First-principles data

Within harmonic transition-state theory on optB88-vdW//rev-vdW-DF2, the cleavage reaction N2H4(a) → 2 NH2(a) on the (CH3)3CN-covered Mo(110) facet (2.9 (CH3)3CN per square nanometre) (lateral cell area: 1.75 nm²) (remark: the same calculation in rev-vdW-DF2 missed its lab check on clean surfaces' barriers; any barrier to entering the layer is left out) is found to have a log10 of the unblocked reaction probability per gas-surface encounter at 300 °C (no blocking by the layer) of 0.0.
the reaction Ru(C6H6)(chd)* → Ru(chd)* + C6H6* on Ru(10-15) precovered with 11.8 H per nm² (1.69 nm² cell, chd: 1,3-cyclohexadiene) was studied in harmonic transition-state theory on optB88-vdW//rev-vdW-DF2 (remark: the same calculation in rev-vdW-DF2 missed its lab check on clean surfaces' barriers; may be too fast, as any rise to the separated fragments isn't counted), where its log10 of the unblocked reaction probability per gas-surface encounter at 300 °C (no blocking by the layer) equals 0.0.
Within harmonic transition-state theory on r²SCAN+rVV10//rev-vdW-DF2, the reaction Ni(EtCp)2* → Ni(EtCp)* + (EtCp)* on Ni/Si-terminated NiSi(111) precovered with 5.2 Cl per nm² (lateral cell area: 1.54 nm²) (remark: the same calculation in rev-vdW-DF2 missed its lab check on clean surfaces' barriers; the layer rearranges into a higher form than its reference, and a lower one may exist; the search may have missed a lower arrangement of the layer; a lower path may have been missed; any barrier to entering the layer is left out; DFT didn't follow the whole path; the saddle is mainly another motion than the bond's breaking; may be too fast, as any rise to the separated fragments isn't counted) is found to have a log10 of the unblocked reaction probability per gas-surface encounter at 300 °C (no blocking by the layer) of -6.1.
the reaction Ir(cod)(Cp)* → Ir(cyclo[CCH2CH2CHCHCH2CH2CH])(Cp)* + H* on Ir(211) precovered with 7.7 O per nm² (1.82 nm² cell, cod: 1,5-cyclooctadiene) was studied in harmonic transition-state theory on RPBE//rev-vdW-DF2 (remark: the barrier may be too high, as the path starts above the reactants' lowest state; the barrier may be too low, as DFT didn't follow the whole path; any barrier to entering the layer is left out; DFT didn't follow the whole path; may be too fast, as any rise to the separated fragments isn't counted), where its log10 of the unblocked reaction probability per gas-surface encounter at 300 °C (no blocking by the layer) equals -22.3.
the reaction SiH3CH3* → CH3* + SiH3* on Si-terminated tetragonal MoSi2(112) precovered with 6.5 CH3 per nm² (1.24 nm² cell) was studied in harmonic transition-state theory on RPBE//rev-vdW-DF2 (remark: the layer has a lower arrangement that the search missed; the barrier may be far too high, as the path may not begin at the reactant's lowest pose; the surface itself rearranges; counts from the reactant's rearranged layer; the top may be too high, as its layer is in a higher form than the reactant's; may include a further rebuilding of the surface), where its log10 of the unblocked reaction probability per gas-surface encounter at 300 °C (no blocking by the layer) equals -40.4.
the reaction SiH3N(CH3)2* → N(CH3)2* + SiH3* on Si-terminated MnP-type RhSi(011) (axes b < a < c) precovered with 7.6 Cl per nm² (1.58 nm² cell) was studied in harmonic transition-state theory on r²SCAN+rVV10//rev-vdW-DF2 (remark: the same calculation in rev-vdW-DF2 missed its lab check on clean surfaces' barriers; any barrier to entering the layer is left out; may be too fast, as any rise to the separated fragments isn't counted), where its log10 of the unblocked reaction probability per gas-surface encounter at 300 °C (no blocking by the layer) equals -1.3.
Within harmonic transition-state theory on RPBE//rev-vdW-DF2, SiH3Cl* → SiH3* + Cl* on the Si-terminated NbSi2(10-12) surface with 7.8 CH3/nm² preadsorbed (lateral cell area: 1.53 nm²) (remark: the barrier may be too high, as the path starts above the reactants' lowest state; the surface itself rearranges; the layer rearranges into a higher form than its reference, and a lower one may exist; may include a further rebuilding of the surface; the barrier may be too low, as DFT didn't follow the whole path) is found to have a log10 of the unblocked reaction probability per gas-surface encounter at 300 °C (no blocking by the layer) of -19.3.
Within harmonic transition-state theory on RPBE//rev-vdW-DF2, the reaction Ru(acac)3* → Ru(acac)2* + acac* on Al-terminated RuAl(100) precovered with 11.2 H per nm² (1.61 nm² cell, acac: acetylacetonate) (remark: any barrier to entering the layer is left out; may be too fast, as any rise to the separated fragments isn't counted) is found to have a log10 of the unblocked reaction probability per gas-surface encounter at 300 °C (no blocking by the layer) of 0.0.
Ti(CH3)Cl3* → TiCl3* + CH3* on C-precovered, Al-terminated Al3Ti(110) (10.7 C/nm²) (lateral cell area: 1.4 nm²) was studied in harmonic transition-state theory on RPBE//rev-vdW-DF2 (remark: the layer has a lower arrangement that the search missed; the surface itself rearranges; counts from the reactant's rearranged layer; the top may be too high, as its layer is in a higher form than the reactant's; may include a further rebuilding of the surface; any barrier to entering the layer is left out), where its log10 of the unblocked reaction probability per gas-surface encounter at 300 °C (no blocking by the layer) equals 0.0.
the elementary step Co(CH2CHCH2)(CO)3* ⟶ Co(CH2CHCH2)(CO)2* + CO* on CoSi2(111) (Si termination) precovered with 5.4 CH3/nm² (lateral cell area: 1.49 nm²) was studied in harmonic transition-state theory on optB88-vdW//rev-vdW-DF2 (remark: the same calculation in rev-vdW-DF2 missed its lab check on clean surfaces' barriers; the surface itself rearranges; any barrier to entering the layer is left out; only an estimate, as no saddle converged; may be too fast, as any rise to the separated fragments isn't counted), where its log10 of the unblocked reaction probability per gas-surface encounter at 300 °C (no blocking by the layer) equals -0.8.
CH3CH2OH(a) → CH2CH2OH(a) + H(a) on the Rh(111) surface with a preadsorbed fluorine density of 9.9 atoms/nm² (lateral cell area: 1.01 nm²) was studied in harmonic transition-state theory on r²SCAN+rVV10//rev-vdW-DF2 (remark: the same calculation in rev-vdW-DF2 missed its lab check on clean surfaces' barriers; any barrier to entering the layer is left out; the slab's lower magnetic state isn't used), where its log10 of the unblocked reaction probability per gas-surface encounter at 300 °C (no blocking by the layer) equals 0.0.
Within harmonic transition-state theory on r²SCAN+rVV10//rev-vdW-DF2, the reaction AlH3(N(CH3)3)* → AlH3* + N(CH3)3* on Al/Sc-terminated Al3Sc(111) precovered with 2.5 (MeCp) per nm² (lateral cell area: 2.03 nm²) (remark: the same calculation in rev-vdW-DF2 missed its lab check on clean surfaces' barriers; the surface itself rearranges; the layer rearranges into a higher form than its reference, and a lower one may exist; may include a further rebuilding of the surface; may be too fast, as any rise to the separated fragments isn't counted) is found to have a log10 of the unblocked reaction probability per gas-surface encounter at 300 °C (no blocking by the layer) of -1.6.
Within harmonic transition-state theory on rev-vdW-DF2, the reaction PtCl2(CO)2* → PtCl2(CO)* + CO* on Si-terminated PtSi(011) (axes b < a < c) precovered with 15.8 Si per nm² (lateral cell area: 1.58 nm²) (remark: this method missed its lab check on clean surfaces' barriers; the search may have missed a lower arrangement of the layer; only an estimate, as no saddle converged; may be too fast, as any rise to the separated fragments isn't counted) is found to have a common logarithm of the reaction probability per molecule striking the surface from the gas at 300 °C of 0.0.
the CO* → C* + O* step on the Al/Co-terminated CoAl(110) surface at a CO precoverage of 6.6 per nm² (lateral cell area: 0.91 nm²) was studied in harmonic transition-state theory on rev-vdW-DF2 (remark: this method missed its lab check on clean surfaces' barriers; the layer rearranges into a higher form than its reference, and a lower one may exist; any barrier to entering the layer is left out), where its log10 of the unblocked reaction probability per gas-surface encounter at 300 °C (no blocking by the layer) equals -4.6.
Within harmonic transition-state theory on r²SCAN+rVV10//rev-vdW-DF2, the dissociation of adsorbed Ta(CH3)3Cl2 into adsorbed Ta(CH3)3Cl and Cl on the Ta-covered, Al-terminated Al3Ta(110) surface (17.9 Ta nm⁻²) (lateral cell area: 1.4 nm²) (remark: the same calculation in rev-vdW-DF2 missed its lab check on clean surfaces' barriers; may be too fast, as any rise to the separated fragments isn't counted) is found to have a common logarithm of the reaction probability per molecule striking the surface from the gas at 300 °C of 0.0.
WBr5* dissociation into WBr4* and Br* on the Si-terminated (112) surface of tetragonal WSi2 with 7.2 preadsorbed H atoms per nm² (lateral cell area: 1.24 nm²) was studied in harmonic transition-state theory on r²SCAN+rVV10//rev-vdW-DF2 (remark: the same calculation in rev-vdW-DF2 missed its lab check on clean surfaces' barriers; the layer rearranges into a higher form than its reference, and a lower one may exist; any barrier to entering the layer is left out; may be too fast, as any rise to the separated fragments isn't counted), where its log10 of the unblocked reaction probability per gas-surface encounter at 300 °C (no blocking by the layer) equals 0.0.